We ran LAK on r2SCAN geometries on an O atom (bonded to 1 In, 2 Ga and 1 Zn at 1.92 to 2.15 Å) in am-InGaZnO4 (defect-free, quenched sample 5) (remark: such values missed their lab check; a learned potential made the glass) and found that its C_Q(¹⁷O) is 1.31 MHz.